First-principles data

crystal	case	functional	remark	result
decomposition of surface-bound BH$_2$F to surface-bound BH$_2$ and fluorine adatom on Mo(321)	-	rev-vdW-DF2	not checked against measurements	reaction energy with each species adsorbed separately -1.24 eV
bare Ru(0001)	reaction CoCp(CO)2 → Co(C5H5)(CO)* + CO* (CoCp(CO)2 = dicarbonyl(cyclopentadienyl)cobalt) at a full inhibitor layer of bis(dimethylamino)dimethylsilane (bound by SiMe2(NMe2)2 → SiC6H17N2* + ½ H2; 1.9 per nm²), less one molecule per cell,, 1.57 nm² cell	rev-vdW-DF2//r2SCAN+rVV10	not checked against measurements	ΔE, separated reactants → adsorbed products -3.43 eV
hydroxylated α-cristobalite SiO$_2$(101) with 4.9 single silanols per nm²	reaction O-H* + Zr(NEtMe)4 → O-Zr(NEtMe)3* + HNEtMe (first ligand exchange), surface cell area 1.63 nm²	HSE06-D3(BJ)//r2SCAN+rVV10	not checked against measurements; other bonds change too	reaction energy with both reactants and products at infinite separation -2.91 eV; energy of reaction from isolated reactants to adsorbed products, before any product desorbs -3.18 eV; energy cost of desorbing the gaseous product from the surface 0.26 eV